Crystal & Space group & Theory & Remark & Result \\
\hline
In2PbBr2I2 & C2/m & SevenNet-l3i5 (machine-learned potential) & without LO-TO splitting & highest-frequency Γ mode without LO–TO splitting 102 cm^-1 \\
ZrSe & Cmcm & SevenNet-0 (machine-learned potential) & - & mean atomic volume 21 Å³/atom \\
HfSnGe2O8 & Pmmm & r2SCAN & - & lattice parameter a 3.045 Å; unit cell dimension b 6.465 Å; c-axis lattice parameter 6.594 Å; mass per unit volume 7.298 g/cc; average distance from each atom to its closest neighbor 1.926 Å \\
SrCa2Te3 & Immm & AFQMC & - & atomization energy per atom 4.009 eV atom⁻¹ \\